DFT results

[transition-state theory on optB88-vdW//r2SCAN+rVV10 (no better than guessing on published processes)] bare Cu(111) versus methylated amorphous SiO2 (a model of SiOCH), with 2.8 Si-CH3 and 1.4 OH per nm², initial uptake of bis(cyclopentadienyl)cobalt after the inhibitor (dimethylamino)trimethylsilane (100 Pa; a layer with a one-molecule gap in each cell wherever it stays, which leaves SiOCH with none), precursor at 10 Pa (remark: r2SCAN+rVV10 missed its lab check on sticking probabilities; first steps on ideal surfaces, not a film's selectivity; one patch of a glass that a learned potential made; the slab may have a lower form; this approach missed its lab check on selectivity; uptake on Cu(111) may be too high): log10 of the ratio of the uptake rate on Cu(111) to that on SiOCH at 150 °C = 6.9, log10 of the ratio of the uptake rate on Cu(111) to that on SiOCH at 250 °C = 4.5, log10 of the ratio of the uptake rate on Cu(111) to that on SiOCH at 350 °C = 3.0